Computed values

- Al<sub>4</sub>PAs<sub>2</sub>Sb (No. 160), uniaxial strain ∥ [0001]: +3%: PBE0 calculated electronic band gap 1.6 eV
- Ca2LaCu (P4mm): PET-OMat-S (machine-learned potential) polycrystalline shear modulus in the Voigt-Reuss-Hill approximation 13.02 GPa, polycrystalline Young's modulus (Hill) 33.38 GPa, elastic constant C<sub>11</sub> 47.57 GPa, elastic constant C<sub>12</sub> 11.93 GPa, elastic constant C<sub>13</sub> 18.47 GPa, elastic constant C<sub>33</sub> 36.56 GPa
- Ba<sub>2</sub>Sb<sub>2</sub>O<sub>7</sub> (No. 74), cell parameters taken from Sr<sub>2</sub>Sb<sub>2</sub>O<sub>7</sub>: MACE-MPA-0 (machine-learned potential) (remark: without LO-TO splitting) highest Γ-point phonon frequency 797 cm-1
- Zr3Se4Te2 (P-3m1): r2SCAN+rVV10 average volume per atom 27 Å^3/atom